{"formula": "Y3Rh2Ga4", "sg": "No. 12", "xc": "r2SCAN", "electron occupation of the 4d subshell per yttrium atom": 2.0, "barycentre of the filled part of the Y 4d band referenced to the Fermi energy [eV]": -2.43, "electron occupation of the 4d subshell per rhodium atom": 8.4, "barycentre of the filled part of the Rh 4d band referenced to the Fermi energy [eV]": -2.34, "electron occupation of the 4s subshell per gallium atom": 1.1, "barycentre of the filled part of the Ga 4s band referenced to the Fermi energy [eV]": -6.63}
{"formula": "SrCuInTe3", "sg": "No. 11", "xc": "r2SCAN+rVV10 shifted to the HSE06 gap", "index of refraction at 589 nm along a principal axis tilted 25° from a": 3.38, "refractive index at 589 nm for light polarized along b": 3.47, "principal index of refraction at λ = 589 nm with vibration direction 39° from c": 4.45}
{"formula": "CaAg4Al", "sg": "Cmmm", "xc": "r2SCAN", "unscreened free-electron (Drude) plasma energy [eV]": 6.66, "lowest of the three principal unscreened plasma energies [eV]": 5.38, "lowest-energy plasmon [eV]": 7.70, "localised surface plasmon Q factor (−ε_1/ε_2) for 633 nm light": 1.7, "solar absorptance α_s (opaque) [%]": 22, "visible light transmission (VLT) through a 10 nm film [%]": 45}
{"formula": "Sc8MnGa2", "sg": "No. 71", "xc": "r2SCAN", "max. atomic-sphere spin moment m_s [Bohr magnetons]": 3.99}